Simulation summary

Crystal & Space group & System & Functional & Result \\
\hline
monoclinic Sn$_{3}$GeSi$_{2}$N$_{8}$ & Pm & +2.4% biaxial strain in the (001) plane & DFT (PBEsol) & strain energy E$_{s}$ 11.32 meV atom⁻¹; ⟨σ$_{∥}$⟩ (tension positive) 5.694 GPa \\
tetragonal Nb$_{2}$TiCN$_{2}$ & I4mm & +4.5% shear strain between [001] and [100] & DFT (PBE) & DOS near E$_{F}$ (about ±0.2 eV) 0.415 states/eV per atom; strain energy E$_{s}$ 9.117 meV atom⁻¹; shearing stress (τ) 6.160 GPa \\
orthorhombic NiPdPtFe & Pmmm & -4.5% biaxial strain in the (010) plane & LDA (VWN) & DOS near E$_{F}$ (about ±0.2 eV) 1.032 states/eV per atom; average electron speed at the Fermi level 2.873 10⁵ m/s; spin polarisation of the electronic states near the Fermi level -52.00 %; largest atomic spin magnetic moment 3.029 Bohr magnetons \\
monoclinic Mo$_{3}$WN$_{4}$ & C2/m & - & DFT (r2SCAN) & atomic volume 10.1 A^3/atom \\
tetragonal AlRu$_{2}$Ti & P4/mmm & +1% uniaxial strain along [001] & DFT (PBEsol) & lattice parameter along the a axis 3.011 angstrom; c 6.057 angstrom; mass per unit volume 8.374 g/cm³; average nearest-neighbor distance ⟨d$_{NN}$⟩ 2.609 angstrom; shortest bond length from Ti to its first coordination sphere 2.620 angstrom; longest Ti bond length in the first coordination shell 2.620 angstrom \\
monoclinic Co$_{3}$Fe$_{5}$B$_{4}$ & Cm & - & MACE-MPA-0 (machine-learned potential) & Voigt–Reuss–Hill shear modulus 145.2 GPa; Young's modulus E in the Hill approximation 362.2 GPa; Poisson's ratio (Hill) 0.247; polycrystalline longitudinal sound velocity 7.447 km s⁻¹; isotropic aggregate V$_{S}$ 4.316 km s⁻¹; elastic-constant Debye temperature T$_{D}$ 689.1 K \\
FeSn2 & Fmmm & -1% uniaxial strain along [001] & DFT (PBEsol) & magnetization M 0.00 μB/atom \\
monoclinic Ga$_{2}$InGdO$_{6}$ & Cm & - & SevenNet-l3i5 (machine-learned potential) & Voigt–Reuss–Hill shear modulus 48.28 GPa; Young's modulus E in the Hill approximation 125.7 GPa; Poisson's ratio (Hill) 0.302; polycrystalline longitudinal sound velocity 5.125 km s⁻¹; isotropic aggregate V$_{S}$ 2.729 km s⁻¹; elastic-constant Debye temperature T$_{D}$ 386.1 K \\